Calculated properties

Q: What does r²SCAN+SOC give for the (10-10) surface plane of hexagonal ScTiIr [P-62m] (9.4 Å film)?
A: The D(E) averaged from about 0.2 eV below to about 0.2 eV above EF is 1.076 states/eV per atom.

Task: estimate the DFT (r2SCAN) result for tetragonal HoNi2Ge2 [I4/mmm] (remark: not the ground state; doubtful: the cell isn't fully relaxed).
Answer: D(E) averaged from about 0.2 eV below to about 0.2 eV above EF 3.353 states/eV per atom, degree of spin polarisation around EF -80.94 % and maximum site-projected spin moment 3.664 μ_B

Task: estimate the r²SCAN+SOC result for the (100) surface plane of tetragonal HfNbAg [P4/nmm] (8.5 Å film).
Answer: D(E) averaged from about 0.2 eV below to about 0.2 eV above EF 0.793 states/eV per atom

Task: estimate the DFT-PBEsol result for the (010) surface of ScZrZn2 [Cmcm] (4.7 Å film).
Answer: D(E) averaged from about 0.2 eV below to about 0.2 eV above EF 1.466 states/eV per atom

Q: What does HLE17 give for the (001) surface plane of orthorhombic ordered Sb2Se1.5Te1.5 [Immm] (10.8 Å film) (remark: doubtful)?
A: The D(E) averaged from about 0.2 eV below to about 0.2 eV above EF is 0.351 states/eV per atom.

Task: estimate the DFT (r2SCAN) result for trigonal Y2ZrZn3 [P-3m1].
Answer: D(E) averaged from about 0.2 eV below to about 0.2 eV above EF 0.877 states/eV per atom

Task: estimate the r²SCAN+SOC result for the (101) surface plane of tetragonal Ti3Sb [I4/mcm] (4.6 Å film).
Answer: D(E) averaged from about 0.2 eV below to about 0.2 eV above EF 0.941 states/eV per atom

Task: estimate the r²SCAN+SOC result for the (10-11) surface plane of rhombohedral Pd3S2 [R32] (4.4 Å film).
Answer: D(E) averaged from about 0.2 eV below to about 0.2 eV above EF 0.463 states/eV per atom